## third intermediate, HF<sub>2</sub>⁻(aq) cleavage of Si-N in Si(NHSiH<sub>3</sub>)<sub>2</sub>(OH)-NHSiH<sub>3</sub> (Si₃N₄ cluster), 3 further explicit waters, etchant at 1 mol/L, associative path; at this point: adduct
B3LYP-D4/C-PCM results
r(Si–N_leaving): 1.998 Å
d(Si–F) of the new bond: 1.736 Å
angle θ between the newly formed bond and the bond to the leaving group (LG): 176 deg

## HF-modified β-Si<sub>3</sub>N<sub>4</sub>(0001) (6.0 NH<sub>2</sub> and 6.0 NH per nm², plus 1.3 added HF per nm²), recoil ejection of HF from the surface, HF kicked as a whole along the outward surface normal, no covalent bonds to the surface, F 0.94 Å below the highest atom, 1.50 nm² cell, 0 K
r2SCAN molecular dynamics results
remark: not checked against measurements; may be off, as the trajectory didn't conserve energy well; the threshold for a recoil of one of its atoms alone could be quite different
minimum recoil energy for ejection: 1.48 eV
ratio of threshold recoil energy to frozen-atom removal energy: 0.98

## bare WC(0001), ending in W, ordered monolayer of the amine C4H11N (R-NH2 → RNH2*, R = butyl), molecular coverage 4.55 nm⁻², 1 per periodic cell
optB88-vdW on rev-vdW-DF2 geometries results
remark: not checked against measurements; noisy by about 0.05 eV
φ (uncoated substrate): 5.07 eV

## interstitial H near the a-La<sub>2</sub>O<sub>3</sub>/a-HfO<sub>2</sub> interface, site in a-HfO<sub>2</sub> at 3.8 Å from interface no. 1, bound to 1 O in the +1 state and to 2 Hf plus 2 La in the -1 state
r2SCAN meta-GGA results
remark: one site in one model; its depth differs with its charge; the same calculation in HSE06 missed its lab check
effective correlation energy U_eff at charge state 0: -3.59 eV

## the gas-phase protolysis Al(NH2)2Cl + NH3 → Al(NH2)3 + HCl
ωB97M-V//ωB97X-D3(BJ) results
298 K reaction enthalpy: 79.1 kJ/mol
free enthalpy of reaction Δ<sub>r</sub>G at 100 °C and 1 bar: 80.3 kJ/mol
free enthalpy of reaction Δ<sub>r</sub>G at 200 °C and 1 bar: 80.6 kJ/mol
free enthalpy of reaction Δ<sub>r</sub>G at 300 °C and 1 bar: 80.8 kJ/mol
free enthalpy of reaction Δ<sub>r</sub>G at 400 °C and 1 bar: 80.8 kJ/mol

## a-InGaZnO<sub>4</sub> (6.9 OH/nm²), those unreacted O-H bonds that were held in place (2 per cell) around the step O-H* + O-SiH2(NEt2)* → (O)2SiH2* + HNEt2 (earlier: SiH2(NEt2)2 binds at O-H and loses NEt2 as HNEt2), 1.2 nm² surface cell
finite-field PBEsol results
remark: not checked against measurements; one small patch, and a learned potential made the glass; each bond is taken as a local mode
total IR absorption intensity of these bonds' stretches in the step's initial state (E-field along the surface normal): 23 km/mol

## amorphous Ga-Zn oxide (Ga:Zn = 5:1), Zn atom (bonded to 4 O; 2.56 Å from the defect) at interstitial H (charge +1; as a hydroxyl; nearest metals Ga at 2.4 Å, Zn at 2.6 Å, Ga at 2.6 Å, Zn at 3.1 Å and Ga at 3.1 Å)
HSE06 on r2SCAN geometries results
remark: such values missed their lab check; a learned potential made the glass; includes a lasting rearrangement of the glass
⁶⁷Zn quadrupole coupling C_Q (eQV_zz/h): 21.7 MHz

## RhAl in Pm-3m, interstitial P, most stable site, P next to 2 Al and 4 Rh, P taken from PH3 with release of H2
RPBE on rescaled r2SCAN geometries results
remark: not checked against measurements; the small cell strains the interstitial, raising its energy
solution energy without ZPE correction: 5.25 eV
heat of solution with the ZPE correction calculated in r2SCAN: 5.10 eV

## Hf in P63/mmc, Ru on Hf's site at the I2 stacking fault on (0001)
r2SCAN meta-GGA results
remark: not checked against measurements; a lower structure may be missing
segregation energy at the site closest to the fault plane (negative = bound): 0.025 eV
segregation energy at the lowest-energy site near the fault (negative = bound): -0.177 eV

## fluorinated (-111) facet of m-ZrO<sub>2</sub> carrying 18.0 F per square nanometre, ligand transfer F* + TiCl4 → Cl* + TiFCl3, which hands Cl to a top Zr atom (originally bonded to 5 F and 3 O; already with 1 Cl in place of as many F), 1.33 nm² supercell
HSE06-D3(BJ)//r2SCAN+rVV10 results
remark: not checked against measurements; the ligand ends on another atom; the starting surface has a lower form; the surface is metastable, as it has a lower form
ΔE<sub>rxn</sub> (separated reactants → separated products): -0.03 eV
desorption energy of the product molecule: 0.37 eV

## hexagonal gallium nitride, (V<sub>N</sub> + Mg<sub>Ga</sub>) complex, net magnetization 1 μB (q = +1), 0 μB (q = 0)
r2SCAN meta-GGA results
remark: one charge is never the lowest (negative U); such barriers missed their lab check, and real ones can be far lower
ΔE<sub>b</sub> for electron capture, q = +1 (classical, from potential energy curves along the configuration coordinate): 0.43 eV
classical thermal barrier for hole capture from the 1D configuration-coordinate model, starting charge state 0: 0.09 eV

## diamond-cubic Ge in Fd-3m, S on Ge's site next to a vacancy of Ge, net spin 1 μB at charge -1 and 0 μB at charge -2
DD-r2SCAN results
remark: less sure for a partly filled level; depends on the cell's size; such values missed their lab check
vertical emission energy for radiative electron capture at charge state -1: 0.20 eV
vertical excitation energy from the defect level to the CBM, initial charge state -2: 0.31 eV
vertical photoluminescence energy for hole capture at charge -2: 0.39 eV
vertical valence-band-to-defect transition energy, initial charge -1: 0.50 eV

## N vacancy close to the Al<sub>0.25</sub>Ga<sub>0.75</sub>N(0001)/Al<sub>2</sub>O<sub>3</sub> interface, d = 6.1 Å from interface 2 into Al<sub>0.25</sub>Ga<sub>0.75</sub>N, (000-1) N-face of Al<sub>0.25</sub>Ga<sub>0.75</sub>N abutting Al<sub>2</sub>O<sub>3</sub>, NN: 1 Al + 3 Ga
TASK results
remark: one site in one model; one charge is only metastable; the same calculation in HSE06 missed its lab check
+2/+1 CTL relative to the Al<sub>0.25</sub>Ga<sub>0.75</sub>N VBM: -0.03 eV

## the gas-phase protolysis WHF5 + H2 → WH2F4 + HF
ωB97X-D3(BJ) results
r(W–H) for the bond formed in the first product: 1.67 Å
first-product Mayer bond order for the newly created W–H bond: 0.94
Hirshfeld atomic charge of tungsten in product 1: 0.83 e
r(H–F) for the bond formed in the second product: 0.93 Å
MBO of the newly formed H–F bond in product 2: 0.97

## (101) surface of α-cristobalite SiO<sub>2</sub> with 4.9 Q³ silanols/nm², gain peak (mostly the antisymmetric deformation of CH3 bonded to N) in the infrared difference spectrum (after less before, reacting groups only, field normal to the surface, 20 cm-1 line width) of the step O-HfCl3* + Me2NNH2 → O-HfCl2(NHNMe2)* + HCl (earlier: HfCl4 binds at O-H and loses Cl as HCl), 1.6 nm² surface cell
r2SCAN+rVV10 results
remark: such values missed their lab check in r2SCAN+rVV10; the product may have lower forms
harm. freq.: 1492 cm⁻¹

## orthorhombic (Pca2_1) Hf<sub>0.5</sub>Zr<sub>0.5</sub>O<sub>2</sub>(001) ferroelectric capacitor with W(111) electrodes at zero bias, 8 cation layers, ordered cation arrangement, mismatch taken up by straining the bcc W, abrupt interfaces, no domain walls, P = 0 taken at cubic fluorite
PBEsol with a finer k-mesh on r2SCAN+rVV10 geometries results
remark: the same calculation in r2SCAN+rVV10 missed its lab check; the electrode is strained by up to 6.7%; includes any change in the interface's bonding
electron barrier change ΔΦ<sub>n</sub> upon polarization switching (away from the electrode minus toward it): -0.88 eV

## activated complex in the gas-phase protolytic reaction between IrH(PF3)4 and HCl that yields IrCl(PF3)4 and H2, via the spin-singlet route
ωB97X-D3(BJ) results
r(Ir–H) for the bond being broken: 1.72 Å
MBO of the breaking Ir–H bond: 0.45
r(H–Cl) for the bond being broken: 1.74 Å
MBO of the breaking H–Cl bond: 0.32
r(Ir–Cl) for the bond being formed: 2.56 Å
Mayer bond order between the bond-forming Ir and Cl atoms: 0.43

## transition state for the abstraction channel leading to Nb(CH<sub>2</sub>)(CH<sub>3</sub>)<sub>2</sub>Cl<sub>2</sub> + CH<sub>4</sub> in the gas-phase reaction of Nb(CH<sub>3</sub>)<sub>3</sub>Cl<sub>2</sub> with CH<sub>3</sub>, doublet pathway
ωB97X-D3(BJ) results
r(C–H) for the bond being broken: 1.27 Å
MBO of the breaking C–H bond: 0.54
r(C–H) for the bond being formed: 1.41 Å
Mayer bond order between the bond-forming C and H atoms: 0.49

## pentatitanium trisilicide in #193, Rh<sub>Si</sub>, element-rich limits at μ<sub>i</sub> = μ<sub>i</sub>(pure element) or where a vacancy formation energy reaches zero, other compounds neglected
r2SCAN meta-GGA results
remark: not checked against measurements
defect formation energy of dissolved Rh, Ti-rich chemical potentials, bulk Rh reference: -0.96 eV
defect formation energy of dissolved Rh, Si-rich chemical potentials, bulk Rh reference: 1.22 eV

## indium gallium oxide (amorphous, 2 In per 1 Ga), In atom (bonded to 5 O; 3.90 Å from the defect) at an O vacancy (charge +2; the missing O was bonded to 4 In; nearest metals In at 2.3 Å, In at 2.4 Å, In at 2.5 Å, In at 2.8 Å and In at 3.0 Å)
r2SCAN meta-GGA results
remark: such values missed their lab check, which had only other elements; a learned potential made the glass
C_Q (e²qQ/h) of ¹¹⁵In: -110 MHz
EFG asymmetry parameter η: 0.57

## N_O defect in a-In-Ga-Zn-O with a cation ratio of In:Ga:Zn = 1:4:1, 3-fold O site, pre-defect bonds to Ga of 1.85/1.91/2.01 Å
HSE06 (relaxed in HSE06) results
remark: a learned potential made the glass; not checked against measurements, and a related check on crystals missed; one site in one model; includes a lasting rearrangement of the glass
effective electron correlation energy (U): -0.84 eV

## the reactant complex of the gas-phase protolysis MoO(NH2)2Cl2 + NH3 → MoO(NH2)3Cl + HCl, singlet
PW6B95-D3(BJ)//ωB97X-D3(BJ) results
remark: not checked against measurements
H(298 K) − ΣH(free reactants, 298 K): -60.4 kJ/mol

## Ge-site-doped SiGe (F-43m) with 7.3×10²⁰ Se atoms per cm³ (3.12% of that sublattice), ordered alloy, periodically repeated neutral dopants, lattice constants fixed at the undoped r2SCAN values, no SOC
HSE06 on r2SCAN geometries results
remark: not checked against measurements; its carriers are neither clearly free nor bound
theoretical mean energy of the in-gap impurity band above the valence band maximum: 0.92 eV
theoretical E<sub>min</sub> − E<sub>VBM</sub> for the impurity band in the gap: 0.46 eV
theoretical upper edge of the dopant-induced band in the gap with respect to the valence-band maximum: 1.09 eV
occupancy of the in-gap impurity band: 100 %
Se character of the in-gap impurity band: 14 %
total projected weight of the in-gap impurity states on Se's neighbors: 36 %

## tetragonal HfO<sub>2</sub>:Si,Ce (P42/nmc, 3.12% Si and 3.12% Ce relative to all cations), fully relaxed, single Hf<sub>30</sub>SiCeO<sub>64</sub> SQS
HSE06 hybrid DFT results
remark: not checked against measurements; the tetragonal cell is distorted, and is tetragonal only on average
average ion-clamped dielectric constant ε<sub>∞</sub>: 4.41